Simulation summary

Q: What does GGA-PBEsol give for a neutral missing Si atom (V_Si) in orthorhombic TiNiSi (24-atom cell, chemical potentials of the pure elements)?
A: The defect formation energy is 3.95 eV.

Q: What does HSE06+D3(BJ) give for a neutral Se vacancy (site 3 of 3) in WSe6ICl6 [P-1] (28-atom cell, from the pure elements) (remark: doubtful: it includes the strain energy of another functional's geometry)?
A: The defect formation energy is 0.50 eV.

Task: estimate the r²SCAN result for a neutral missing Ge atom (V_Ge) (site 4 of 6) in tetragonal SnGe11 [P-4m2] (Ge-rich case, periodic cell with 24 atoms).
Answer: defect formation energy 2.74 eV

Task: estimate the r²SCAN+rVV10 result for a neutral Pb-on-Bi antisite (Pb_Bi) (site 2 of 3) in triclinic PbBi3Fe3TiO12 [P1] (40-atom cell, chemical potentials of the pure elements) (remark: not the ground state).
Answer: defect formation energy 0.57 eV

Q: What does GGA-PBEsol give for a neutral Fe-on-Ni antisite (site 3 of 3) in FeNi7 [P4/mmm] (32-atom cell, Ni-rich)?
A: The defect formation energy is -0.04 eV.

Q: What does r²SCAN give for the neutral Mg self-interstitial (Mg_i) in monoclinic Mg2Cd2S3Se [Cm] (32-atom cell, chemical potentials of the pure elements)?
A: The defect formation energy is 1.33 eV.

Task: estimate the r²SCAN result for a neutral missing Pt atom (V_Pt) in hexagonal YPt2Ge [P6_3/mmc] (32-atom cell, chemical potentials of the pure elements).
Answer: defect formation energy 1.46 eV

Task: estimate the rev-vdW-DF2 result for the neutral Pd self-interstitial (Pd_i) in rhombohedral Ba6Pt2PdAu [R3] (30-atom cell, chemical potentials of the pure elements) (remark: doubtful: it includes the strain energy of another functional's geometry).
Answer: defect formation energy -0.48 eV

Q: What does SG4 give for the neutral H interstitial (H_i) in hexagonal BaYZn2Ge2 [P6_3/mmc] (36-atom cell, chemical potentials of the pure elements) (remark: doubtful: it includes the strain energy of another functional's geometry)?
A: The defect formation energy is -0.66 eV.

Q: What does PBEsol+D3(BJ) give for a neutral missing Ba atom (V_Ba) (3-fold site) in monoclinic Ba2ZnAsSb [P2_1/m] (30-atom cell, chemical potentials of the pure elements) (remark: doubtful: it includes the strain energy of another functional's geometry)?
A: The defect formation energy is 5.04 eV.

Q: What does GGA-PBEsol give for a neutral missing vanadium atom (Va_V) (3-fold site) in hexagonal Ta2NbV3N6 [P-6] (36-atom cell, chemical potentials of the pure elements)?
A: The defect formation energy is 4.26 eV.

Q: What does LDA give for a neutral missing P atom (V_P) (site 3 of 6) in rhombohedral Al7P6As [R3m] (56-atom cell, chemical potentials of the pure elements) (remark: doubtful: it includes the strain energy of another functional's geometry)?
A: The defect formation energy is 4.24 eV.

Task: estimate the GGA-PBEsol result for a neutral Se-on-S antisite (next to 4 Cd) in Cd3Zn3S2Se4 [P3m1] (48-atom cell, from the pure elements).
Answer: defect formation energy 0.24 eV

Q: What does HSE06+D3(BJ) give for a neutral Ti-on-Zr antisite (Ti_Zr) in monoclinic Zr2TiSn2Se10 [C2/m] (30-atom cell, chemical potentials of the pure elements) (remark: doubtful: it includes the strain energy of another functional's geometry)?
A: The defect formation energy is 1.04 eV.

Q: What does optB88-vdW give for a neutral missing O atom (V_O) (site 2 of 5) in gamma-lead tetragermanate (28-atom cell, chemical potentials of the pure elements) (remark: doubtful: it includes the strain energy of another functional's geometry)?
A: The defect formation energy is 3.15 eV.

Q: What does N12 give for a neutral missing O atom (V_O) (3-fold site) in orthorhombic strontium carbonate (SrCO3) [Imm2] (30-atom cell, chemical potentials of the pure elements) (remark: doubtful: it includes the strain energy of another functional's geometry)?
A: The defect formation energy is 4.82 eV.